Computed values

Ta in #229, Cl–vacancy complex, chlorine uptake from gaseous Cl2 at a site bordered by 5 Ta, counting the cost of creating the vacancy by RPBE on rescaled r2SCAN geometries (remark: not checked against measurements) -> solution energy (without zero-point energy) 1.90 eV, solution energy (with zero-point energy from r2SCAN) 1.92 eV
alpha-quartz SiO2, C(Si), μ_tot(q = +1) = 1 μB, μ_tot(q = 0) = 0 μB by DD-r2SCAN (remark: such values missed their lab check) -> relaxation energy (charge +1, from the geometry of charge 0) 2.55 eV, relaxation energy (charge 0, from the geometry of charge +1) 3.07 eV
reaction MoO2I2(g) + 3/2 N2H4(g) → Mo(s) + 3/2 N2(g) + 2 H2O(g) + 2 HI(g) by rev-vdW-DF2 (remark: this method missed its lab check, putting depositions too far uphill) -> electronic reaction energy 0.26 eV, reaction free energy with each gas at 1 bar (200 °C) -2.08 eV, reaction free energy with each gas at 1 bar (300 °C) -2.49 eV, reaction free energy with each gas at 1 bar (400 °C) -2.89 eV
clean α-Al2O3(0001), surface O atom (bonded to H and 3 Al; 0.1 Å below the adsorbate-free surface's top heavy atom) beside reacted H2S (split into SH (on Al) and H (on O)), surface coverage 0.73 nm⁻² by r2SCAN+rVV10 (remark: other products may be lower) -> bond length O-H 0.97 Å, shortest bond length O-Al 1.89 Å, longest bond length O-Al 2.06 Å
Al5Mo in R-3c, randomly placed Mo vacancies, 6.2 per 100 lattice sites, or 38% of the Mo sites, atoms at rest, averaged over directions by PBEsol + Kubo-Greenwood (remark: not checked against measurements) -> residual resistivity 142 μΩ cm, residual resistivity per defect concentration 23 μΩ cm per % of sites
amorphous In-Ga-Zn-O (In:Ga:Zn = 1:1:2), O atom (neighbours Zn at 1.81 Å (which has 3 O), Zn at 1.97 Å (4 O), In at 2.08 Å (4 O); 3.97 Å from the defect) at an O vacancy holding one H (charge 0; as H on metal; the missing O was bonded to 3 In and 1 Zn; nearest metals Zn at 1.9 Å, In at 2.2 Å, In at 2.8 Å, In at 3.4 Å and Zn at 3.8 Å) by LAK on r2SCAN geometries (remark: not checked against measurements; a learned potential made the glass; this form is never the stable one in HSE06) -> isotropic ¹⁷O hyperfine coupling -55.5 MHz, principal ¹⁷O hyperfine value (smallest in size) -35.0 MHz, principal ¹⁷O hyperfine value (middle in size) -35.0 MHz, principal ¹⁷O hyperfine value (largest in size) -96.5 MHz
the gas-phase dissociative ionization e⁻ + Al(acac)2 → Al(acac) + acac⁺ (rearranged) + 2 e⁻, acac: acetylacetonato by ωB97M-V//ωB97X-D3(BJ) (remark: not checked against measurements) -> thermochemical threshold energy at 0 K 12.89 eV
amorphous HfO2 with 6.7 OH per nm², HfCl4 adsorbed on a full inhibitor layer of 3-hexyne (bound by hexyne + H* → C6H11*; 2.5 per nm²), less one molecule per cell,, 1.19 nm² cell by r2SCAN+rVV10 (remark: one patch of a glass that a learned potential made) -> shortest distance from the molecule's Hf to the surface's O 2.21 Å, height of the precursor's Hf above the undisturbed layer's top heavy atom -3.2 Å, net Bader charge of the adsorbed molecule -0.14 e
O⁺ fragment ion production via e⁻ + GaOBr → GaBr + O⁺ + 2e⁻ in the gas phase by r2SCAN-D4//ωB97X-D3(BJ) (remark: not checked against measurements) -> thermochemical threshold energy at 0 K 16.99 eV
W(110) (clean surface), reaction MoF6 → MoF6* (between the inhibitors) at a full inhibitor layer of acetylacetone (enol) (bound by Hacac → C5H7O2* + ½ H2; 2.7 per nm²), supercell area 1.48 nm², p_gas = 10 Pa by transition-state theory on r2SCAN+rVV10 (remark: not checked against measurements; each molecule is taken to wait as the bound ion; from a constrained structure, not a true saddle; the adsorbed precursor is ionized, so this holds only at about one per cell; the inhibitors move aside, over an unknown barrier; the top may be a constrained point on the way into the layer; with estimated vibrations) -> log10 of the prefactor of the reaction from the adsorbed state in s⁻¹ (400 °C) 12.2, log10 of the rate constant of the reaction from the adsorbed state in s⁻¹ (400 °C) 5.9
t-phase HfO2 (P42/nmc) with 3.12% Be (cation-site basis) and 1.56% compensating O vacancies (O-site basis), in-plane lattice fixed to the polar phase's (111) plane at 0% biaxial strain, most stable orientation of this phase, one Hf31BeO63 special quasirandom structure by DFT-PBEsol (remark: not checked against measurements; the tetragonal cell is distorted, and is tetragonal only on average; the atoms moved further after the cell was relaxed, which leaves some stress) -> shortest edge of the pseudocubic cell 5.055 Å, middle edge of the pseudocubic cell 5.067 Å, longest edge of the pseudocubic cell 5.168 Å
near-interface N vacancy in SiO2/GaN(1-100), d = 1.8 Å from interface 2 into GaN, NN: 4 Ga by DFT (r2SCAN) (remark: one site in one model; one charge is only metastable; the defect moves or rebonds away from this site; the same calculation in HSE06 missed its lab check) -> transition level above valence band of GaN (+1/0) 3.54 eV, transition level above valence band of GaN (+1/-1) 3.05 eV